Computed values

Within rev-vdW-DF2, the band of the scissor of SiH2 bonded to two Si (one mode per cell) at the reacting site before the step SiH2* → Si* + H2(g) (bridging the two atoms of one dimer (Si and Si)) on otherwise clean Si(001)-(2×1) surface (2.4 nm² per periodic cell) is found to have a harmonic frequency ω of 850 cm⁻¹.
The band of the bend of OH bonded to Si (mixed with the Si-O stretch of OH bonded to Si; motion of the slab's own bonds; the lower in wavenumber of 2 such; one mode per cell) at the reacting site before the step O-H* + SiCl4 → O-SiCl3* + HCl on amorphous SiO2 surface with 4.1 OH groups per nm² (1.5 nm² per periodic cell) was studied in PBEsol (remark: such values missed their lab check in r2SCAN+rVV10; one small patch, and a learned potential made the glass; less sure, as it couples to atoms that were held), where its harmonic frequency ω equals 812 cm⁻¹.